Simulation summary

| Crystal | Space group | System | Functional | Theoretical bandgap energy [eV] | observed |
|---|---|---|---|---|---|
| Ga₄AlAs₅ | I4̄ | - | HSE06@PBE | 1.54 | Al0.2Ga0.8As (alloy, F-43m): band gap 1.76 eV (film, low temperature, -400 mV bias, photocurrent onset) |
| Na₂Si₂O₅ | P4/mmm | (100) in-plane biaxial strain of +1%, no out-of-plane cell relaxation | r²SCAN | 1.90 | - |
| HfTiSSe₃ | P3m1 | [112̄0] axis strained by +1.5%, remaining dimensions unchanged | PBE+D3(BJ) | 0.00 | - |
| CaCNSb | R3m | at 1 GPa | r²SCAN | 0.32 | - |